First-principles data

When MoCl3 adsorbed on Mo/Si-terminated tetragonal MoSi2(110) is calculated with rev-vdW-DF2, the adsorption-induced change in zero-point energy is 0.03 eV, the adsorbate net charge from Bader charge analysis is -0.94 e, the work-function difference between the surface with and without the adsorbate, one adsorbate per 1.25 nm² is 0.32 eV and the upper end of the adsorbate's harmonic vibrational spectrum is 327 cm-1.

We ran rev-vdW-DF2 on SiH$_3$Cl/t-WSi$_2$(112) (Si-terminated) and found that its adsorption-induced change in zero-point energy is 0.02 eV, its adsorbate net charge from Bader charge analysis is -0.02 e, its work-function difference between the surface with and without the adsorbate, one adsorbate per 1.24 nm² is -0.17 eV and its upper end of the adsorbate's harmonic vibrational spectrum is 2195 cm-1.

We ran rev-vdW-DF2 on Ru(acac)2(CO)2 adsorbed on Ru(0001) (acac: acetylacetonate) and found that its adsorption-induced change in zero-point energy is -0.13 eV, its adsorbate net charge from Bader charge analysis is -0.93 e, its work-function difference between the surface with and without the adsorbate, one adsorbate per 1.59 nm² is -1.24 eV and its upper end of the adsorbate's harmonic vibrational spectrum is 3111 cm-1.

We ran rev-vdW-DF2 on CO adsorbed on Si-terminated TaSi2(10-12) and found that its adsorption-induced change in zero-point energy is 0.07 eV, its adsorbate net charge from Bader charge analysis is -0.38 e, its work-function difference between the surface with and without the adsorbate, one adsorbate per 1.53 nm² is 0.05 eV and its upper end of the adsorbate's harmonic vibrational spectrum is 1947 cm-1.

We ran rev-vdW-DF2 on CH3Cl adsorbed on Si-terminated C54-TiSi2(111) and found that its adsorption-induced change in zero-point energy is 0.02 eV, its adsorbate net charge from Bader charge analysis is -0.02 e, its work-function difference between the surface with and without the adsorbate, one adsorbate per 1.36 nm² is -0.50 eV and its upper end of the adsorbate's harmonic vibrational spectrum is 3087 cm-1.

We ran rev-vdW-DF2 on Al-terminated RuAl(100) with an adsorbed F atom and found that its adsorption-induced change in zero-point energy is 0.05 eV, its adsorbate net charge from Bader charge analysis is -0.92 e, its work-function difference between the surface with and without the adsorbate, one adsorbate per 1.07 nm² is 0.58 eV and its upper end of the adsorbate's harmonic vibrational spectrum is 540 cm-1.

We ran rev-vdW-DF2 on cyclo[CH2CH2CH2CHCH] adsorbed on Ni-terminated δ-Ni2Si(100) (axes b < a < c) and found that its adsorption-induced change in zero-point energy is 0.01 eV, its adsorbate net charge from Bader charge analysis is -0.06 e, its work-function difference between the surface with and without the adsorbate, one adsorbate per 1.05 nm² is -0.70 eV and its upper end of the adsorbate's harmonic vibrational spectrum is 3083 cm-1.

When adsorbed Si$_2$Cl$_6$ on Si-terminated Mo$_5$Si$_3$(110) is calculated with rev-vdW-DF2, the adsorption-induced change in zero-point energy is 0.02 eV, the adsorbate net charge from Bader charge analysis is -0.07 e, the work-function difference between the surface with and without the adsorbate, one adsorbate per 1.01 nm² is -0.10 eV and the upper end of the adsorbate's harmonic vibrational spectrum is 590 cm-1.